crystal; symmetry; case; method; remark; result
Co3Ni2Pd2; #160; -3% (11-20) biaxial strain; r2SCAN; -; "electronic density of states near the Fermi level (within about 0.2 eV) 1.019 states/eV per atom; spin polarization near the Fermi level -73.94 %; maximum site-projected spin moment 2.035 μB"
Co4NbPt; #216; (001) biaxial strain, ε∥ = +3%, ε⊥ = 0; HSE06; -; "electronic density of states near the Fermi level (within about 0.2 eV) 0.376 states/eV per atom; spin polarization near the Fermi level -61.19 %; maximum site-projected spin moment 2.139 μB"
CuNi2; #164; -0.75% (0001) biaxial strain; revTPSS; doubtful: the cell isn't fully relaxed; "electronic density of states near the Fermi level (within about 0.2 eV) 1.196 states/eV per atom; ⟨vF⟩ 2.781 10⁵ m/s; spin polarization near the Fermi level -67.74 %; maximum site-projected spin moment 0.482 μB; elastic strain energy 2.298 meV per atom; mean biaxial stress (tension positive) -5.302 GPa"
Ba3BiAs4; Immm; +1.5% uniaxial strain along [001]; rVV10; doubtful; electronic density of states near the Fermi level (within about 0.2 eV) 0.402 states/eV per atom